First-principles data

crystal; system; functional; remark; result
clean anatase TiO2(101) surface; ordered monolayer of the sulfonic acid C18H38O3S (R-SO3H → RSO3* + H*, R = octadecyl, H* on a surface anion), 2-molecule cell, 5.17 molecules/nm²; r²SCAN+rVV10 on rev-vdW-DF2 geometries; "this kind of calculation missed its lab check; such changes were mostly too negative"; WF shift vs. uncoated substrate (flat-band vacuum-level step) -0.79 eV
bare rutile SnO2(110); ordered monolayer of the thiol C8H18S (R-SH → RS* + H*, R = octyl, H* on a surface anion), 1-molecule cell, 2.33 molecules/nm²; optB88-vdW on rev-vdW-DF2 geometries; "this kind of calculation missed its lab check; sensitive to the slab's thickness; such changes were mostly too negative"; WF shift vs. uncoated substrate (flat-band vacuum-level step) -1.36 eV
bare m-HfO2(001) surface; ordered monolayer of the alcohol C4H10O (R-OH → RO* + H*, R = butyl, H* on a surface anion), 2-molecule cell, 2.53 molecules/nm²; rev-vdW-DF2; "this kind of calculation missed its lab check; such changes were mostly too negative"; WF shift vs. uncoated substrate (flat-band vacuum-level step) -1.16 eV
pristine Mo(110); ordered monolayer of the alcohol C18H38O (R-OH → RO* + ½ H2, R = octadecyl), 2-molecule cell, 4.09 molecules/nm²; r²SCAN+rVV10 on rev-vdW-DF2 geometries; "this kind of calculation missed its lab check; such changes were mostly too negative"; work function shift relative to the uncoated surface -2.06 eV
clean Cu2O(111); ordered monolayer of the carboxylic acid C19H38O2 (R-COOH → RCOO* + H*, R = octadecyl, H* on a surface anion), 3-molecule cell, 4.84 molecules/nm²; r²SCAN+rVV10 on rev-vdW-DF2 geometries; "this kind of calculation missed its lab check; such changes were mostly too negative; a non-stoichiometric surface may be more stable; not every molecule is bonded to the surface; protons moved, so the layer isn't quite the equation's product; includes a rearrangement of the surface"; WF shift vs. uncoated substrate (flat-band vacuum-level step) -1.59 eV
pristine Ir(111); ordered monolayer of the phosphonic acid C8H19O3P (R-PO(OH)2 → RPO3H* + ½ H2, R = octyl), 1-molecule cell, 3.93 molecules/nm²; optB88-vdW on rev-vdW-DF2 geometries; "this kind of calculation missed its lab check; such changes were mostly too negative; noisy by about 0.05 eV"; work function shift relative to the uncoated surface -2.03 eV
pristine W(110); ordered monolayer of the thiol C12H23F3S (R-SH → RS* + ½ H2, R = 12,12,12-trifluorododecyl), 2-molecule cell, 4.04 molecules/nm²; optB88-vdW on rev-vdW-DF2 geometries; "this kind of calculation missed its lab check; such changes were mostly too negative; noisy by about 0.05 eV"; work function shift relative to the uncoated surface -0.94 eV
Al2O3(0001) (α phase, clean surface); ordered monolayer of the carboxylic acid C13H23F3O2 (R-COOH → RCOO* + H*, R = 12,12,12-trifluorododecyl, H* on a surface anion), 1-molecule cell, 2.56 molecules/nm²; optB88-vdW on rev-vdW-DF2 geometries; "this kind of calculation missed its lab check; such changes were mostly too negative"; WF shift vs. uncoated substrate (flat-band vacuum-level step) -1.01 eV